DFT results

Q: What does r2SCAN give for monoclinic Ga₃TlO₆ [No. 8]?
A: The mean electron effective mass is 0.22 electron masses.

Q: What does r2SCAN+rVV10 give for YInS3 [R3m]?
A: The mean electron effective mass is 0.26 electron masses.

Q: What does r2SCAN+rVV10 give for tetragonal ZnHgGeSe₄ [No. 82]?
A: The mean electron effective mass is 0.14 electron masses.

Q: What does r2SCAN+D4 give for LiI3 [C2]?
A: The mean electron effective mass is 0.21 electron masses.

Task: estimate the r2SCAN result for rhombohedral InBi₂Se₄I [No. 160].
Answer: mean electron effective mass 0.42 electron masses

When SiO2 (amorphous) is measured, the electron mass is 0.5 m_e (film, tunnelling effective mass, thermally grown thin oxide, Fowler-Nordheim tunnelling).
Task: estimate the r2SCAN result for low quartz (silica).
Answer: mean electron effective mass 0.50 electron masses

Task: estimate the r2SCAN result for rhombohedral AlGeTe [No. 166].
Answer: mean electron effective mass 0.09 electron masses

Q: What does r2SCAN+rVV10 give for tetragonal HfMgTl₂S₄ [No. 121]?
A: The mean electron effective mass is 0.35 electron masses.

Q: What does r2SCAN+rVV10 give for rhombohedral NbIrAg₂S₄ [No. 160]?
A: The mean electron effective mass is 0.39 electron masses.

Q: What does r2SCAN+U give for monoclinic Fe₃LaO₆ [No. 12]?
A: The mean electron effective mass is 2.29 electron masses.

Task: estimate the r2SCAN+rVV10 result for CsCdIBr2 [P4/mmm].
Answer: mean electron effective mass 0.17 electron masses

Task: estimate the r2SCAN result for orthorhombic tin(II) bromide iodide (SnIBr) [No. 62].
Answer: mean electron effective mass 0.49 electron masses

Task: estimate the HSE06 with spin-orbit coupling where it matters result for TlBa2NbO6 [Fm-3m] (carriers: electrons).
Answer: mean electron effective mass 0.34 electron masses

Task: estimate the r2SCAN+U result for Ga5Cr3O12 [I213].
Answer: mean electron effective mass 0.71 electron masses

Q: What does r2SCAN give for 2H-molybdenum sulfide selenide?
A: The mean electron effective mass is 0.77 electron masses.

Q: What does r2SCAN give for powellite (calcium molybdate)?
A: The mean electron effective mass is 3.02 electron masses.